Calculated properties

| compound | case | functional | remark | result |
|---|---|---|---|---|
| tetragonal SnO2 (P42/mnm) doped with 8.6×10²⁰ cm⁻³ Mo (3.12% of the Sn sites) | periodic neutral impurities, r2SCAN lattice of the undoped host, spin-orbit coupling neglected | TASK on r2SCAN geometries | not checked against measurements; one dopant per cell can't show mixed charge states | number of free carriers per dopant in the host's bands 0.00 |
| Ge-site-doped SiGe (F-43m) with 3.7×10²⁰ C atoms per cm³ (1.56% of that sublattice) | chemically ordered alloy, periodic neutral impurities, r2SCAN lattice of the undoped host, spin-orbit coupling neglected | r2SCAN | not checked against measurements | number of free carriers per dopant in the host's bands 0.00 |
| β-Ga2O3 (space group C2/m) doped with 9.5×10²⁰ cm⁻³ Mo substituting for 2.5% of the Ga | r2SCAN cell dimensions of the dopant-free crystal, periodic neutral dopants on 6-coordinate sites with O ligands, spin-orbit effects excluded | LAK on r2SCAN geometries | not checked against measurements; one dopant per cell can't show mixed charge states | number of free carriers per dopant in the host's bands 0.00 |
| heavily doped Si (Fd-3m) with C substituting for 1.85% of the host atoms (9.2×10²⁰ cm⁻³) | periodic neutral impurities, r2SCAN lattice of the undoped host, spin-orbit coupling neglected | HSE06 on r2SCAN geometries | not checked against measurements | number of free carriers per dopant in the host's bands 0.00; calculated band gap of the undoped host 1.149 eV |
| Ge-site-doped SiGe (F-43m) with 3.7×10²⁰ Sn atoms per cm³ (1.56% of that sublattice) | chemically ordered alloy, periodic neutral impurities, r2SCAN lattice of the undoped host, spin-orbit coupling neglected | LAK on r2SCAN geometries | not checked against measurements | number of free carriers per dopant in the host's bands 0.00 |
| 3.0×10²¹ cm⁻³ In-doped SiC (polytype 4H, P63mc, C-site dopant fraction 6.25%) | neutral dopants periodically arranged on hexagonal sites (4 Si neighbors, symmetry 3m), undoped lattice constants from r2SCAN, SOC omitted | LAK on r2SCAN geometries | not checked against measurements; another form is close in energy, and other methods may prefer it; one dopant per cell can't show mixed charge states | number of free carriers per dopant in the host's bands 0.00 |
| yttrium-doped R3m InGaZnO4 with a dopant concentration of 3.1×10²¹ cm⁻³ (25% of the indium sites) | crystalline, Ga and Zn in distinct layers, ordered neutral dopants, lattice constants fixed at pristine r2SCAN values, SOC neglected | TASK on r2SCAN geometries | not checked against measurements | number of free carriers per dopant in the host's bands 0.00 |
| P6_3mc ZnO with a substitutional Sn_Zn concentration of 8.8×10²⁰ cm⁻³ (2.08% of Zn sites) | periodic neutral impurities, r2SCAN lattice of the undoped host, spin-orbit coupling neglected | LAK on r2SCAN geometries | not checked against measurements; one dopant per cell can't show mixed charge states | number of free carriers per dopant in the host's bands 0.00 |
| In2O3 (cubic, Ia-3) with a substitutional Y content of 9.5×10²⁰/cm³ (3.12% of In lattice sites) | periodic neutral impurity centers of point group 2, first coordination shell of 6 O, pristine r2SCAN lattice vectors, non-SOC calculation | HSE06 on r2SCAN geometries | not checked against measurements; another form is close in energy, and other methods may prefer it | number of free carriers per dopant in the host's bands 0.00; calculated gap between the doped cell's filled and empty bands (at the sampled k-points) 2.687 eV |
| heavily sulfur-doped ZnO (P63mc, 2.78% of the oxygen replaced, 1.2×10²¹ dopant atoms/cm³) | periodic neutral impurities, r2SCAN lattice of the undoped host, spin-orbit coupling neglected | r2SCAN | not checked against measurements | number of free carriers per dopant in the host's bands 0.00 |
| heavily doped Si (Fd-3m) with Sn substituting for 0.781% of the host atoms (3.9×10²⁰ cm⁻³) | periodic neutral impurities, r2SCAN lattice of the undoped host, spin-orbit coupling neglected | TASK on r2SCAN geometries | not checked against measurements | number of free carriers per dopant in the host's bands 0.00 |
| diamond (Fd-3m) with N_C defects at a concentration of 1.4×10²¹ cm⁻³ (site fraction 0.781%) | neutral dopant in a 3m configuration, repeated periodically, cell clamped at the dopant-free r2SCAN lattice, SO coupling ignored | TASK on r2SCAN geometries | not checked against measurements; one dopant per cell can't show mixed charge states | number of free carriers per dopant in the host's bands 0.00 |
| SnO2 (P42/mnm) with Si on 4.17% of the Sn sites (1.1×10²¹ cm⁻³) | periodic array of neutral dopants, at the undoped r2SCAN lattice, no spin-orbit coupling | HSE06 on r2SCAN geometries | not checked against measurements | number of free carriers per dopant in the host's bands 0.00; calculated band gap of the undoped host 2.828 eV; calculated gap between the doped cell's filled and empty bands (at the sampled k-points) 2.625 eV |
| heavily calcium-doped ZnO (P63mc, 2.78% of the zinc replaced, 1.2×10²¹ dopant atoms/cm³) | periodic neutral impurities, r2SCAN lattice of the undoped host, spin-orbit coupling neglected | HSE06 on r2SCAN geometries | not checked against measurements | number of free carriers per dopant in the host's bands 0.00; calculated band gap of the undoped host 2.514 eV; calculated gap between the doped cell's filled and empty bands (at the sampled k-points) 2.600 eV |
| 3.0×10²¹ cm⁻³ Sn-doped SiC (polytype 4H, P63mc, Si-site dopant fraction 6.25%) | neutral dopants periodically arranged on hexagonal sites (4 C neighbors, symmetry 3m), undoped lattice constants from r2SCAN, SOC omitted | LAK on r2SCAN geometries | not checked against measurements; another form is close in energy, and other methods may prefer it | number of free carriers per dopant in the host's bands 0.00 |
| SnO2 (P42/mnm) with Ce on 6.25% of the Sn sites (1.7×10²¹ cm⁻³) | periodic array of neutral dopants, at the undoped r2SCAN lattice, no spin-orbit coupling | LAK on r2SCAN geometries | not checked against measurements | number of free carriers per dopant in the host's bands 0.00 |